| formula | symmetry | case | theory | remark | result |
|---|---|---|---|---|---|
| orthorhombic SiCl2F3At | Cmce | at p = 0.5 GPa | HSE12s+SOC | - | theoretical E_g 3.13 eV |
| MnBr3 | R-3 | spins alternating (10-10) planes | optPBE-vdW | - | total magnetic moment per atom 0.00 μ_B/atom |
| monoclinic Y2Pt6Al | C2/m | +1.5% (001) biaxial strain, out-of-plane dimension fixed | r2SCAN | - | density of states within about 0.2 eV of the Fermi energy 0.417 states/eV per atom; average of the two in-plane principal stresses (tension taken as positive) 5.696 GPa |
| orthorhombic AgNa2AsS4 | Pmn2_1 | - | TASK | - | theoretical E_g^dir 2.523 eV |
| trigonal LuCuZnAs2 | P3m1 | - | PET-MAD-S 1.6 (machine-learned potential) | - | ΔH_f -0.75 eV/atom |
| tetragonal LiZn2AlSe4 | I-4 | - | r²SCAN+D3(BJ) | - | ΔH_f -1.03 eV/atom |
| orthorhombic CsGaTe2 | Ama2 | - | r2SCAN | - | hole eff. mass (directional harmonic avg.) 0.924 mₑ |
| trigonal Li2NbF6 | P-31m | - | WC | - | density of states within about 0.2 eV of the Fermi energy 1.528 states/eV per atom; G_VRH 34.27 GPa; Hill Young's modulus E_H 85.90 GPa; c11 91.99 GPa; c12 30.49 GPa; c13 44.17 GPa |
| tetragonal CaRhO | P4_2/mmc | - | LDA | doubtful: it includes the strain energy of another functional's geometry | ΔH_f -1.44 eV/atom |
| LiLa2AuO2Te2 | P-4m2 | on the lattice of LiLa2AuO2Se2 | PBEsol | - | avg. NN distance r_NN 2.518 Å; mean bond length between the Te site and its 4 nearest neighbours 2.687 Å |
| rhombohedral V2WNb2 | R-3m | - | PBEsol+DMFT | - | theoretical E_g 0.00 eV |
| orthorhombic Al2OTe2 | Imm2 | - | PBEsol | - | transverse sound velocity v_t of the polycrystalline aggregate 1.865 km s⁻¹; Θ_D (elastic) 202.4 K |
| orthorhombic ordered Cd0.75Zn0.25S0.25Te0.25Se0.5 | Amm2 | - | LDA | - | volume 26.0 Å³ per atom |
| Nb2WRe5 | Imm2 | - | RPA@r²SCAN | - | ΔH_f 0.02 eV/atom |
| Hf2SnTe6 | C2/m | on the lattice of Hf2VTe6 | BEEF-vdW | - | density of states within about 0.2 eV of the Fermi energy 0.371 states/eV per atom |
| trigonal ordered Ga0.5Al0.5BP2 | P3m1 | - | r2SCAN | - | volume 15.9 Å³ per atom |
| orthorhombic magnesium silicide | Pnma | at p = 8 GPa | r2SCAN | - | first-shell Si bond distance (max.) 2.943 Å; volume change -10.16 % |
| monoclinic Th2NAsO | Cm | - | r²SCAN+rVV10 | - | hole eff. mass (directional harmonic avg.) 0.795 mₑ; energy relative to the P3m1 ordering 1.561 meV atom⁻¹ |
| tetragonal LuCuSb2 | P4/nmm | - | SevenNet-0 (machine-learned potential) | - | ΔH_f -0.52 eV/atom |
| Mg4ZnS5 | R3m | -0.75% uniaxial strain along [11-20] | PBEsol | - | electron band mass 0.23 mₑ |
| V2Pt2Se7Te | P3m1 | no spin | HSE06+D3(BJ) | - | theoretical E_g 0.00 eV |
| monoclinic Ti3Co7 | C2/m | at p = 5 GPa | PBEsol | - | volume 11.0 Å³ per atom |
| rhombohedral ordered Ba0.5Sr0.5ZrO3 | R3m | at p = 20 GPa | HSE06 | doubtful: the cell's symmetry or starting geometry may have kept it from a lower structure | theoretical E_g 5.05 eV |
| LaPtNi3Pd | Imma | - | HISS | - | density of states within about 0.4 eV of the Fermi energy 0.550 states/eV per atom |
| kesterite CZTSe | - | sheared by +4.5% between the [100] and [001] axes | PBEsol | - | strain-induced change in total energy 5.070 meV atom⁻¹; τ_shear 1.599 GPa |
| tetragonal LaIr2Zn2 | I4/mmm | - | r2SCAN | - | calculated density 11.73 g/cm³; avg. NN distance r_NN 2.619 Å; unit-cell edge length a 4.451 Å; length of lattice vector c 9.346 Å; mean bond length between the Zn site and its 5 nearest neighbours 2.480 Å |
| cubic BaAlBr6 | Fm-3m | at p = 6 GPa | r2SCAN | - | volume 37.3 Å³ per atom |
| tetragonal ordered Hf0.5Ti0.5Rh3 | P4/mmm | +1.2% biaxial strain parallel to (001) | PBEsol | - | density of states within about 0.2 eV of the Fermi energy 0.938 states/eV per atom; strain-induced change in total energy 4.704 meV atom⁻¹; average of the two in-plane principal stresses (tension taken as positive) 4.253 GPa |
| GaIn3AlN5 | Imm2 | - | SevenNet-l3i5 (machine-learned potential) | - | volume 14.0 Å³ per atom |
| tetragonal Sr2CoH5 | I4mm | fixed Sr2IrH5 cell | PBEsol | - | bulk modulus B 33 GPa |
| orthorhombic ordered Cd0.5Zn0.5Se | Pmc2_1 | - | HSE06 | - | volume 25.9 Å³ per atom |
| higher manganese silicide Mn4Si7 | - | +0.8% uniaxial deformation along [001] | PBEsol | doubtful | electron band mass 5.28 mₑ |